crystal  space group  case  method  remark  result
Al7 As3 In1 P5  Cm, #8  neutral Va_Al center (site 7 of 7), cell size N_atoms = 32  HSE06 hybrid DFT  doubtful: the cell, or its vacuum, may be too small for this result  calculated largest gap near EF 1.105 eV; calculated gap between the highest occupied and lowest unoccupied levels 0.791 eV; maximum local spin moment 0.263 Bohr magnetons
Ir4CuGa3  I4/mmm  neutral Ga-on-Cu antisite, 32-atom cell, from the pure elements  SevenNet-l3i5 (machine-learned potential)  -  energy of formation -0.64 eV
Ag3 Hf2 Pd1  P4mm, #99  Au_Pd center, 1 of 4 replaced  AM05  doubtful: it includes the strain energy of another functional's geometry  substitution energy 0.38 eV
Ge5 S2 Se2 Te1  Cm, #8  (010) face, 3.9 Å thick  SG4  doubtful: it includes the strain energy of another functional's geometry  surface energy γ 0.24 J/m²
La6RhCo  R-3  Ni substituting for Rh, 1 in 4  DFT (PBEsol)  -  DOS within ~0.4 eV of EF 1.228 states/eV per atom
barium stannate  R3̄, #148  neutral Va_O center, 40-atom simulation cell, with respect to the elemental phases  MACE-MPA-0 (machine-learned potential)  -  energy of formation 3.90 eV
Mo5 Nb1 Ti1  Fmm2, #42  -  PET-OMAD-S (machine-learned potential)  -  min. optical phonon freq. at Γ (imag. as negative) 54.04 cm-1
In3 Rh7  P1̄, #2  neutral Va_Rh center (site 4 of 4), In-rich case, periodic cell with 30 atoms  HSE06 hybrid DFT  doubtful: it includes the strain energy of another functional's geometry  energy of formation 1.08 eV